Simulation summary

r2SCAN on r2SCAN+rVV10 geometries gives a C atom (bonded to 3 H and Si; one of 3 alike) of intact adsorbed SiMe3(NMe2) on (101) facet of SiO<sub>2</sub> in the α-cristobalite phase capped with 4.9 F per nm² (coverage 0.61 per nm²) a ground-state QTAIM charge of C of -0.71 e, a net Bader charge of the core-ionized carbon atom, core-hole charge included of -1.39 e, a core-hole-induced increase in the adsorbate's Bader electron count (overestimates CT) of 0.06 and an initial-state C 1s CLS range over like atoms (max − min) of 0.21 eV.